Calculated properties

[r2SCAN+rVV10] Gd1 Te2 (space group P4/nmm), (001)-oriented surface, outermost layer Te, subsurface Gd: outer atoms move out from slab middle (Te) = 0.08 Å
[DFT-r2SCAN] CuB4O7 (space group Cmcm), (110) surface, ending in BO over 3 O: outer atoms move out from slab middle (O) = -0.02 Å, outer atoms move out from slab middle (B) = -0.33 Å
[DFT-r2SCAN] Au1 La1 Zn3 (space group Cmcm), (110)-oriented surface, outermost layer Zn, subsurface 2 Zn: outer atoms move out from slab middle (Zn) = -0.16 Å
[DFT-r2SCAN] La3 O6 Rh1 (space group R3̄), (145̄0)-oriented surface, outermost layer LaO₂, subsurface LaRhO₂: outer atoms move out from slab middle (La) = -0.13 Å, outer atoms move out from slab middle (O) = -0.26 Å
[DFT-r2SCAN] Cs3 La1 N18 (space group P1̄), (001)-oriented surface, outermost layer N, subsurface N and CsN: outer atoms move out from slab middle (N) = -0.26 Å
[DFT-r2SCAN] Hf1 O4 Si1 (space group I4₁/amd), (110)-oriented surface, outermost layer 2 O, subsurface HfSi: outer atoms move out from slab middle (O) = 0.07 Å
[DFT-r2SCAN] NbAu2 (space group P6/mmm), (0001) surface, ending in half a plane of Nb over 2 Au: outer atoms move out from slab middle (Nb) = -0.35 Å
[DFT-r2SCAN] Ca2 Ni1 Zn1 (space group P2₁/m), (101̄)-oriented surface, outermost layer 2 Ca, subsurface Zn: outer atoms move out from slab middle (Ca) = -0.02 Å
[r2SCAN+U] O4 Ta1 V1 (space group C2/m), (110)-oriented surface, outermost layer O, subsurface O and V: outer atoms move out from slab middle (O) = -0.03 Å
[r2SCAN+rVV10] Ba2 S2 Si1 Te2 (space group P2₁/m), (001)-oriented surface, outermost layer Ba, subsurface Te: outer atoms move out from slab middle (Ba) = -0.36 Å
[r2SCAN+rVV10] C1 Gd3 I3 (space group P2₁/m), (001)-oriented surface, outermost layer 2 I, subsurface Gd: outer atoms move out from slab middle (I) = 0.05 Å
[DFT-r2SCAN] Al9 Ca2 Ir3 (space group Cmcm), (110)-oriented surface, outermost layer Al, subsurface CaIr₂Al₅: outer atoms move out from slab middle (Al) = -0.14 Å
[DFT-r2SCAN] F4 La2 Te1 (space group R3̄m), (101̄4)-oriented surface, outermost layer F, subsurface F and La: outer atoms move out from slab middle (F) = -0.33 Å
[DFT-r2SCAN] NiAs-type FeSb, (101̄0)-oriented surface, outermost layer Sb, subsurface 2 Fe: outer atoms move out from slab middle (Sb) = -0.08 Å
[DFT-r2SCAN] Ba1 O8 Ti1 V2 (space group P3̄m1), (0001)-oriented surface, outermost layer half a layer of Ba, subsurface O: outer atoms move out from slab middle (Ba) = -0.29 Å
[DFT-r2SCAN] hexagonal TbH₃, (0001)-oriented surface, outermost layer 3 H, subsurface H: outer atoms move out from slab middle (H) = 0.00 Å
[DFT-r2SCAN] GdZnGa (space group P63/mmc), (10-10) surface, ending in ZnGa over 2 Gd: outer atoms move out from slab middle (Zn) = 0.07 Å, outer atoms move out from slab middle (Ga) = -0.01 Å
[DFT-r2SCAN] Al1 Cu1 F6 K1 (space group Pnma), (010)-oriented surface, outermost layer half a layer of F, subsurface half a layer of AlF₂, half a layer of F and KCuF₂: outer atoms move out from slab middle (F) = 0.69 Å
[DFT-r2SCAN] BaIrF6 (space group R-3), (14-50) surface, ending in F (out of BaIrF2) over half a plane of F, half a plane of F, BaIrF (out of BaIrF2) and 2 F: outer atoms move out from slab middle (F) = -0.04 Å
[DFT-r2SCAN] B2 Mg2 O5 (space group P1̄), (102̄)-oriented surface, outermost layer O, subsurface O and Mg₂B₂O: outer atoms move out from slab middle (O) = -0.11 Å
[DFT-r2SCAN] HoWB4 (space group Pbam), (010) surface, ending in B over B and Ho: outer atoms move out from slab middle (B) = -0.15 Å
[DFT-r2SCAN] Gd1 Tl1 (space group P4/mmm), (101)-oriented surface, outermost layer Gd1 Tl1, subsurface Gd1 Tl1: outer atoms move out from slab middle (Tl) = 0.05 Å, outer atoms move out from slab middle (Gd) = -0.03 Å
[DFT-r2SCAN] Ba3 Bi2 Ca1 O9 (space group P3̄m1), (0001)-oriented surface, outermost layer half a layer of Ca, subsurface Ba: outer atoms move out from slab middle (Ca) = -0.24 Å
[DFT-r2SCAN] As2 Ba1 Fe1 Ni1 (space group I4̄m2), (001)-oriented surface, outermost layer half a layer of Ba, subsurface As: outer atoms move out from slab middle (Ba) = -0.43 Å